Calculated properties

r2SCAN run on Ta8Fe16Zn3Ge5 (No. 123) finished: magnetization M = 0.0 μB per atom
r2SCAN run on ordered Be3As0.5P1.5 (No. 109) finished: magnetization M = 0.0 μB per atom
r²SCAN+U run on SrCrO3 (No. 20) finished: magnetization M = 0.0 μB per atom
r²SCAN+U run on Cr2VO5 (Cm) (remark: the magnetic order is undecided) finished: magnetization M = 0.1 μB per atom
r2SCAN run on Cu2BeO4 (No. 141) finished: magnetization M = 0.0 μB per atom
r2SCAN run on K3OsNb2O9 (No. 63) finished: magnetization M = 0.0 μB per atom
r²SCAN+rVV10 run on Cu3AlP2 (No. 166) finished: magnetization M = 0.0 μB per atom
r²SCAN+rVV10 run on PtSiSb2 (No. 29) finished: magnetization M = 0.0 μB per atom
r2SCAN run on YV5Co3 (No. 25) (remark: the magnetic order is undecided) finished: magnetization M = 0.1 μB per atom
r2SCAN run on FeAl2Ge (No. 51) finished: magnetization M = 0.0 μB per atom
r²SCAN+rVV10 run on Y10O10Te3SCl2 (No. 160) finished: magnetization M = 0.0 μB per atom
r²SCAN+rVV10 run on MnSc2HfSe6 (No. 43) finished: magnetization M = 0.0 μB per atom